Simulation summary

rhombohedral CdSeTeZn (R3m) by r²SCAN+rVV10 => computed band gap 1.18 eV
tetragonal scheelite BiVO4 (I41/a) by r²SCANh => computed band gap 3.17 eV
hexagonal AlInSe3 (P61) by r²SCAN+rVV10 => computed band gap 2.14 eV
monoclinic AgO8V3 (P21/m) by r²SCAN+D4 => computed band gap 0.81 eV
trigonal LiSb4Se7 (P-3m1) by r²SCAN+rVV10 => computed band gap 0.00 eV
alpha-praseodymium metaborate by r²SCAN+rVV10 (remark: 4f levels left out) => computed band gap 6.22 eV
zircon-type scandium orthoarsenate (I41/amd) by DFT (r2SCAN) => computed band gap 4.61 eV
orthorhombic As2K2Si (Ibam) by TASK => computed band gap 2.26 eV
rhombohedral F6InSc (R-3) by r²SCAN+rVV10 => computed band gap 6.82 eV
In2Si2O7 (P21/c) by hybrid DFT (HSE06) => computed band gap 4.66 eV
tetragonal AgGaS4Zn2 (I-42m) by hybrid DFT (HSE06) => computed band gap 2.72 eV
Cu2InAlTe4 (I-4) by DD-r²SCANH with spin-orbit coupling => computed band gap 1.30 eV
Y5GaS4 (I4/m) by DFT (r2SCAN) => computed band gap 0.00 eV
orthorhombic Hf3Rh (Cmcm) by DFT (r2SCAN) => computed band gap 0.00 eV
triclinic Cr6O11 (P-1) by hybrid DFT (HSE06) => computed band gap 1.25 eV
monoclinic Fe2O7Ti2 (C2/m) by hybrid DFT (HSE06) => computed band gap 3.65 eV; vs measured: Fe2O7Ti2 (phase not stated): optical gap = 2.5 eV
monoclinic barium digermanate (P21/c) by r²SCANh => computed band gap 4.39 eV
cubic Cr4MgS8 (F-43m) by DFT (r2SCAN) => computed band gap 0.00 eV
reidite (zirconium orthosilicate) by hybrid DFT (HSE06) => computed band gap 6.01 eV; vs measured: ZrSiO4 (amorphous): band gap = 6.0 eV
hexagonal GaIr3U2 (P63/mmc) by DFT (r2SCAN) => computed band gap 0.00 eV
monoclinic Ba2O6ThZr (C2/m) by G0W0 with spin-orbit coupling => computed band gap 5.72 eV
Hf4ZnC2N (P63/mmc) by DFT (r2SCAN) => computed band gap 0.00 eV
Ba5Bi3O (I4/mcm) by hybrid DFT (HSE06) => computed band gap 0.45 eV
Ca3Al2O6 (R-3m) by hybrid DFT (HSE06) => computed band gap 4.71 eV
alpha-aluminium oxide (R-3c) by DD-r²SCANH => computed band gap 10.17 eV; vs measured: band gap = 8.86 eV (sapphire, perpendicular orientation)
hexagonal Cs12I5S3 (P-62m) by r²SCAN+rVV10 => computed band gap 0.00 eV
monoclinic Ge2Se2Te (Cc) by DD-RSH-CAM with spin-orbit coupling => computed band gap 1.88 eV
orthorhombic Ga4LaRh (Cmcm) by r²SCAN+rVV10 => computed band gap 0.00 eV
monoclinic LaSc3Se6 (P21/m) by hybrid DFT (HSE06) => computed band gap 1.05 eV
monoclinic GeO5Pb3 (P21) by hybrid DFT (HSE06) => computed band gap 3.30 eV
monoclinic Al(NO3)3·6H2O (C2/c) by GW (G0W0@r²SCAN) => computed band gap 8.42 eV
Y2S (P4/nmm) by DFT (r2SCAN) => computed band gap 0.00 eV